We ran r2SCAN on the aluminum nitride AlN (P63mc) (WZ, [2-1-10] compression, other σ_ij = 0) and found that its transverse strain (along [0001], at 0.8% compressive strain) is 0.1 %, its transverse strain (along [0001], at 2% compressive strain) is 0.4 %, its transverse strain (along [0001], at 4% compressive strain) is 0.7 %, its transverse strain (along [0001], at 6% compressive strain) is 1.0 %, its transverse strain (along [0001], at 8% compressive strain) is 1.3 % and its transverse strain (along [0001], at 10% compressive strain) is 1.6 %.